First-principles data

ωB97M-V/C-PCM//B3LYP-D4 gives the aqueous cleavage of the Si-N bond of Si(NHSiH3)2(OH)-NHSiH3 (a cluster model of silicon nitride) by H3PO4 with H3O⁺ (3 further explicit waters, etchant at 1 mol/L, its parts already together, a second alternative to the lowest path found, associative path) (remark: this method missed its lab check; ωB97M-V's Si-N barriers are far below those from measured etch rates) a ΔG‡ at 25 °C (maximum rise in G from the reactants or any prior minimum) of 53.5 kJ/mol.